Simulation summary

Compound & Space group & System & Theory & Remark & Result \\
\hline
GaB3N2P2 & Cm & substitutional zinc impurity at the gallium site (ZnGa) (3-fold site), 1 in 4 & DFT (LDA) & - & average DOS within approximately ±0.4 eV of the Fermi level 0.052 states/eV per atom \\
InAl5Sb6 & Pm & neutral antimony monovacancy (VSb) (site 5 of 6), 24-atom cell & DFT (r2SCAN) & doubtful & total spin moment per cell 0.332 Bohr magnetons; largest local spin magnetic moment μ_spin 0.029 Bohr magnetons \\